crystal & case & theory & remark & result \\
\hline
Si(100)-(2×1), with one NH2 and one H on each dimer, and every NH2 on the same side of the row & Cl atom (in ClH2Si; bonded to Si; accepting an H bond from N) of the adsorbed product of the step N-H* + SiH2Cl2 → N-SiH2Cl* + HCl, coverage 0.85 per nm² & PBEsol ΔSCF on r2SCAN+rVV10 geometries & not checked against measurements; the product may have lower forms & Cl 2p3/2 binding energy shift relative to Cl bonded to Si in gas-phase SiH2Cl2 -2.29 eV \\
a-HfO2 (6.7 OH/nm²) & Cl atom (in Cl4Ta; bonded to Ta, and to Hf of the surface) of the adsorbed product of the step O-H* + TaCl5 → O-TaCl4* + HCl, coverage 0.84 per nm² & HSE06 ΔSCF on r2SCAN+rVV10 geometries & not checked against measurements; one small patch, and a learned potential made the glass; the product may have lower forms & Cl 2p3/2 binding energy shift with respect to the mean Cl bonded to Ta in the free TaCl5 molecule (5 atoms) -2.60 eV \\